DFT results

| Crystal | Space group | Method | Result |
|---|---|---|---|
| KMgBe2F8 | P-1 | r2SCAN | magnetisation 0.079 T |
| LaBiOTe2 | P4/nmm | r²SCAN shifted to the HSE06 gap + spin-orbit coupling | refractive index at 589 nm (across c) 1.63; refractive index at 589 nm (along c) 3.63 |